Formula, Functional, Remark, Result
the reaction Al(CH3)2* + RhF6* → Al(CH3)2F* + RhF5* on Rh(111), harmonic transition-state theory on rev-vdW-DF2, "this method missed its lab check on barriers; the saddle is only one stage's, and another may be higher; DFT didn't follow the whole path", base-10 logarithm of the per-site reverse rate constant in s⁻¹ at 300 °C and unit coverages -9.0
the reaction Al(CH3)2Cl2* → Al(CH3)2Cl* + Cl* on Al-terminated Al3Ti(110), harmonic transition-state theory on r2SCAN+rVV10//rev-vdW-DF2, the same calculation in rev-vdW-DF2 missed its lab check on barriers; an adsorbate has partly split; the saddle is mainly another motion than the bond's breaking, base-10 logarithm of the per-site reverse rate constant in s⁻¹ at 300 °C and unit coverages 8.9
elementary step Pt(CH3)2* → Pt(CH3)* + CH3* on Si-terminated PtSi(011) (b < a < c setting), harmonic transition-state theory on optB88-vdW//rev-vdW-DF2, "the same calculation in rev-vdW-DF2 missed its lab check on barriers; the barrier may be too low, as DFT didn't follow the whole path; an earlier saddle may be higher", base-10 logarithm of the per-site reverse rate constant in s⁻¹ at 300 °C and unit coverages 5.4
elementary step AlHI* + * → AlI* + H* on Mo(110), harmonic transition-state theory on r2SCAN+rVV10//rev-vdW-DF2, the same calculation in rev-vdW-DF2 missed its lab check on barriers, base-10 logarithm of the per-site reverse rate constant in s⁻¹ at 300 °C and unit coverages 10.7
reaction Ti(CH3)CpCl2* → TiCpCl2* + CH3* on Al-terminated γ-TiAl(110), harmonic transition-state theory on RPBE//rev-vdW-DF2, "may include the slab's own magnetism; the barrier may be far too high, as the path may not begin at the reactant's lowest pose; DFT didn't follow the whole path", base-10 logarithm of the per-site reverse rate constant in s⁻¹ at 300 °C and unit coverages 0.1
the reaction CCCC* → CCC* + C* on Si-terminated tetragonal MoSi2(112), harmonic transition-state theory on r2SCAN+rVV10//rev-vdW-DF2, the same calculation in rev-vdW-DF2 missed its lab check on barriers; the surface itself rearranges, base-10 logarithm of the per-site reverse rate constant in s⁻¹ at 300 °C and unit coverages 0.2
elementary step Ti(CH3)Cl3* + H* → TiCl3* + CH4* on C49-phase TiSi2(021) with Si termination (axis order a < c < b), harmonic transition-state theory on optB88-vdW//rev-vdW-DF2, the same calculation in rev-vdW-DF2 missed its lab check on barriers; the surface itself rearranges; DFT didn't follow the whole path, base-10 logarithm of the per-site reverse rate constant in s⁻¹ at 300 °C and unit coverages -4.5
the reaction AlHF* → AlF* + H* on Al/Co-terminated CoAl(110), harmonic transition-state theory on optB88-vdW//rev-vdW-DF2, the same calculation in rev-vdW-DF2 missed its lab check on barriers, base-10 logarithm of the per-site reverse rate constant in s⁻¹ at 300 °C and unit coverages 11.7
the reaction Al(CH3)3* + RuCl4* → Al(CH3)3Cl* + RuCl3* on Al-terminated RuAl(100), harmonic transition-state theory on r2SCAN+rVV10//rev-vdW-DF2, "the same calculation in rev-vdW-DF2 missed its lab check on barriers; an adsorbate has partly split; a bond is so stretched that an adsorbate may be little more than its pieces; close to its periodic image, so may depend on the cell's size; further bonds break past the saddle", base-10 logarithm of the per-site reverse rate constant in s⁻¹ at 300 °C and unit coverages 6.8
ligand dissociation Ru(CH3C(CH)C(CH2)CH3)(CO)3* → Ru(CO)3* + CH3C(CH)C(CH2)CH3* on the (10-11) facet of Ru, harmonic transition-state theory on r2SCAN+rVV10//rev-vdW-DF2, the same calculation in rev-vdW-DF2 missed its lab check on barriers; a ligand is bound by another atom than usual, base-10 logarithm of the per-site reverse rate constant in s⁻¹ at 300 °C and unit coverages 7.4
surface reaction SiH3SiHSiH3(a) → SiH3SiH(a) + SiH3(a) on Si-terminated MnP-structured RhSi(011) (axes b < a < c), harmonic transition-state theory on r2SCAN+rVV10//rev-vdW-DF2, the same calculation in rev-vdW-DF2 missed its lab check on barriers, base-10 logarithm of the per-site reverse rate constant in s⁻¹ at 300 °C and unit coverages 2.6
Ta(CH3)2Cl_ads → Ta(CH3)2_ads + Cl_ads on silicon-terminated TaSi2(10-12), harmonic transition-state theory on rev-vdW-DF2, this method missed its lab check on barriers, base-10 logarithm of the per-site reverse rate constant in s⁻¹ at 300 °C and unit coverages 9.2
reaction Mo((CH3)3CN)(NH3)* → Mo((CH3)3CN)* + NH3* on Mo/N-terminated β-Mo2N(001), harmonic transition-state theory on optB88-vdW//rev-vdW-DF2, the same calculation in rev-vdW-DF2 missed its lab check on barriers; the program warned about an electronic state, base-10 logarithm of the per-site reverse rate constant in s⁻¹ at 300 °C and unit coverages 6.0
Ir(CH2CHCH2)(CO)3(ads) → Ir(CH2CHCH2)(CO)2(ads) + CO(ads) on Ir(111), harmonic transition-state theory on r2SCAN+rVV10//rev-vdW-DF2, the same calculation in rev-vdW-DF2 missed its lab check on barriers; it probably has a faster way to split, base-10 logarithm of the per-site reverse rate constant in s⁻¹ at 300 °C and unit coverages 4.2; log10 of the reactive sticking coefficient at 300 °C 0.0
SiI3N(C(CH3)(NCH3))(CH3)* → SiI2N(C(CH3)(NCH3))(CH3)* + I* on the Si-terminated NiSi2(111) surface, harmonic transition-state theory on RPBE//rev-vdW-DF2, -, base-10 logarithm of the per-site reverse rate constant in s⁻¹ at 300 °C and unit coverages 1.4; log10 of the reactive sticking coefficient at 300 °C -17.8
the reaction Mo(N(CH3)2)4* + H* → Mo(N(CH3)2)3* + HN(CH3)2* on Si-terminated Mo3Si(110), harmonic transition-state theory on r2SCAN+rVV10//rev-vdW-DF2, "the same calculation in rev-vdW-DF2 missed its lab check on barriers; the program warned about an electronic state; only an estimate, as no saddle converged", base-10 logarithm of the per-site reverse rate constant in s⁻¹ at 300 °C and unit coverages -19.5
elementary step *SiH3 → *SiH2 + *H on the Ni/Si-terminated (010) facet of NiSi in the cell setting with b < a < c, harmonic transition-state theory on rev-vdW-DF2, this method missed its lab check on barriers, base-10 logarithm of the per-site reverse rate constant in s⁻¹ at 300 °C and unit coverages 3.5
elementary step SiF2(CH3)2* + * → SiF(CH3)2* + F* on W(110), harmonic transition-state theory on RPBE//rev-vdW-DF2, DFT didn't follow the whole path, base-10 logarithm of the per-site reverse rate constant in s⁻¹ at 300 °C and unit coverages 7.1; log10 of the reactive sticking coefficient at 300 °C -11.4
the reaction Al(CH3)2ClI* + Cu* → Al(CH3)ClI* + Cu(CH3)* on Al-terminated θ-CuAl2(001), harmonic transition-state theory on rev-vdW-DF2, "this method missed its lab check on barriers; the path may rise further; a lower minimum than the products' lies just after the saddle; only an estimate, as no saddle converged", base-10 logarithm of the per-site reverse rate constant in s⁻¹ at 300 °C and unit coverages 6.1
the reaction NH* + O* → OH* + N* on Si-terminated tetragonal WSi2(112), harmonic transition-state theory on RPBE//rev-vdW-DF2, -, base-10 logarithm of the per-site reverse rate constant in s⁻¹ at 300 °C and unit coverages 6.3